Computed values

According to ωB97X-D3(BJ), gaseous Si(OMe)3(dmp) (name: (3-dimethylaminopropyl)trimethoxysilane) has a maximum bond angle θ(C-Si-O) of 117 °, a θ_min(N–Si–O) of 73 °, a maximum bond angle θ(N-Si-O) of 174 °, a smallest O–Si–O bond angle of 101 ° and a θ_max(O–Si–O) of 114 °.